Computed values

NaNdZr2O6 (Fm-3m) | MACE-MPA-0 (machine-learned potential) | bulk modulus: 168 GPa
HfMoCo4 (F-43m) | PBE+rVV10L (remark: doubtful: it includes the strain energy of another functional's geometry) | formation energy: -0.13 eV/atom
Ta2CN (P3m1) | optB86b-vdW | calculated band gap: 0.00 eV
rock-salt TlBr (Fm-3m) | rSCAN | bulk modulus: 20 GPa; vs experiment: TlBr (Pm-3m): bulk modulus 22.46 GPa